Calculated properties

am-SiO2 with a surface OH concentration of 4.1 per nm², surface O atom (bonded to Si, and to Sb of the adsorbate; 0.3 Å below the adsorbate-free surface's top heavy atom; one of 2 alike) beside the adsorbed product of the step O-H* + O-Sb(OEt)2* → (O)2Sb(OEt)* + EtOH (earlier: Sb(OEt)3 binds at O-H and loses OEt as EtOH), adsorbed at an areal density of 0.69/nm² by HSE06 ΔSCF on r²SCAN+rVV10 geometries (remark: its lab check passed, but had no case like this; one small patch, and a learned potential made the glass; the surface is metastable, as it has a lower form; the product may have lower forms; less sure, as electrons probably drifted into a level that the hole pulls down) → O 1s BE (vs. E_vac of the adsorbate-free surface, one-point calibration to experiment) 537.12 eV, O 1s core-level shift with respect to the substrate line -1.05 eV